Calculated properties

PBEsol gives Mg$_{2}$AlSbN$_{4}$ (Pmn2$_{1}$) (uniaxially strained by -1.5% along [001]) an electron effective mass of 0.22 m0. rev-vdW-DF2 predicts that AgSc$_{2}$AlO$_{5}$ (P3m1) has an electron effective mass of 0.57 m0. PBEsol predicts that W4Te3Se5 (Cm) (remark: doubtful) has an electron effective mass of 0.47 m0. r²SCAN predicts that Mg$_{3}$Cd$_{4}$Se$_{7}$ (R3m) (constrained to the Mg$_{3}$Zn$_{4}$Se$_{7}$ lattice) has an electron effective mass of 0.18 m0. PBEsol gives Zn$_{3}$P$_{2}$O$_{8}$ (Cmce) an electron effective mass of 0.40 m0. PBEsol gives K$_{3}$Ag$_{2}$AuAs$_{2}$ (P1) an electron effective mass of 0.22 m0. LDA gives CH4N2Se (P-421m) (+1% biaxial strain in the (001) plane) (remark: doubtful: the result may have an error that comes from the set-up or the analysis) an electron effective mass of 1.79 m0. OFR2 predicts that NaTaF$_{6}$ (R-3m) has an electron effective mass of 1.42 m0.